crystal; space group; system; functional; remark; result
the reaction CH2C* → CH2* + C* on Ir(111); -; -; rev-vdW-DF2; "this method missed its lab check; further bonds break past the saddle"; activation energy from the adsorbed reactant 1.86 eV
non-crystalline HfO₂ carrying 6.7 OH per nm² of surface; -; F atom (bonded to 2 Hf of the surface) of reacted XeF2 (split into Xe (with no bond to the surface) and 2 × F (on Hf)), θ = 0.84 nm⁻²; PBEsol ΔSCF on r2SCAN+rVV10 geometries; "its lab check passed, but had no case like this; one small patch, and a learned potential made the glass; other products may be lower"; F 1s core-electron binding energy (CEBE) from the adsorbate-free substrate's vacuum level on a scale anchored to one measured line 688.93 eV
polar o-ZrO₂ with 6.25% of the cations replaced by Sc and 1.56% of the O sites left vacant as compensation; -; (111) film, -3% biaxial strain, Zr₃₀Sc₂O₆₃ SQS cell, homogeneous polarization switching with polar and spacer layers interchanged; DFT-LDA; "the same calculation in r2SCAN+rVV10 missed its lab check; real films switch at far lower fields"; "intrinsic coercive field from the maximum slope of the switching path, forward 14.1 MV/cm; theoretical intrinsic coercivity from the steepest slope of the polarization-reversal path, backward 11.1 MV/cm"
zinc blende Ga₀.₇₅Sc₀.₂₅N doped with 2.08% In on the cation sites; -; zero pressure, one Ga₃₅Sc₁₂InN₄₈ SQS; r2SCAN+rVV10; -; "average QTAIM atomic charge of Ga 1.63 e; average QTAIM atomic charge of Sc 1.88 e; average QTAIM atomic charge of In 1.50 e; average QTAIM atomic charge of N -1.69 e"
[Ni(NH₂OH)₂(H₂O)₄]2+ (solvent: water); -; "octahedral, triplet, ligand bound by 2 amine N, protonated at O on N ×2; ligand, in any protonation state: hydroxylamine"; ωB97M-V/SMD//B3LYP-D4 with no outer waters; -; "intrinsic atomic orbital partial charge on nickel 1.37 e; average IAO charge per NH₂OH ligand 0.15 e; average intrinsic atomic orbital (IAO) charge per coordinated water molecule 0.08 e; highest IAO charge on any H atom 0.434 e; atomic spin population of nickel 1.75"
gaseous SbCl2(OEt); -; name: dichloro(ethoxo)antimony; CCSD(T)//ωB97X-D3(BJ); not checked against measurements; "vertical ionization potential 10.43 eV; AEA 1.41 eV; vertical electron detachment energy of the anion 3.19 eV"
initially clean amorphous InGaZnO₄ after adsorption of 1.7 HCl/nm²; -; surface area of 1.16 nm² per cell; HSE06//r2SCAN+rVV10; "a rebuilt layer, which a real surface needn't reach; one patch of a glass that a learned potential made"; "E_v of the slab's upper half relative to E_vac -8.09 eV; lowest unoccupied state in the upper half of the slab, referenced to the vacuum level -5.19 eV"
a-In–Ga–Zn–O with cation ratio In:Ga:Zn = 2:2:1; -; "O atom (bonded to 1 In and 2 Zn; 1.82 Å from the defect) at interstitial H (charge -1; as a hydroxyl; nearest metals Zn at 2.5 Å, In at 2.6 Å, In at 2.6 Å, Zn at 2.9 Å and Ga at 3.0 Å)"; HSE06 on r2SCAN geometries; "such values missed their lab check; a learned potential made the glass; metals trap two of the electrons, and in HSE06 such forms are almost never as stable as charge +1; includes a lasting rearrangement of the glass"; ¹⁷O C_Q 4.35 MHz
decomposition of surface-bound Co(CO)₂ to surface-bound Co(CO) and CO on silicon-terminated CoSi₂(111); -; -; harmonic transition-state theory on optB88-vdW//rev-vdW-DF2; the same calculation in rev-vdW-DF2 missed its lab check on barriers; "base-10 logarithm of the forward reaction rate constant in s⁻¹ at 200 °C 12.3; base-10 logarithm of the forward reaction rate constant in s⁻¹ at 300 °C 12.4; base-10 logarithm of the forward reaction rate constant in s⁻¹ at 400 °C 12.4; lg(k_rev/s⁻¹) at 300 °C, site-normalised, unit coverages 8.3"
Al; Fm-3m; r2SCAN structure; PBEsol + Boltzmann transport with a constant relaxation time; the same calculation in r2SCAN missed its lab check on Hall coefficients for a constant mean free path; low-field ordinary Hall constant at 295 K (positive if hole-like) -0.120 ×10⁻¹⁰ m³/C
2H-WS2; P63/mmc; Ni on W's site, in the growth that favours it most, with chemical potentials relative to the elements of -0.71 eV for Ni and -2.04 eV for W; r2SCAN+rVV10 with HSE06 band edges; not checked against measurements; "defect formation energy ΔH_D,q (q = +1, E_F = E_V) 3.12 eV; defect formation energy ΔH_D,q (q = 0, E_F = E_V) 3.12 eV; defect formation energy ΔH_D,q (q = -3, E_F = E_V) 6.99 eV"
gaseous ZnCl(NiPr2); -; name: chloro(diisopropylamido)zinc; ωB97X-D3(BJ); -; "net atomic charge of zinc in the Hirshfeld scheme 0.50 e; net atomic charge of chlorine in the Hirshfeld scheme -0.32 e; Hirshfeld charge on the diisopropylamido ligand -0.18 e"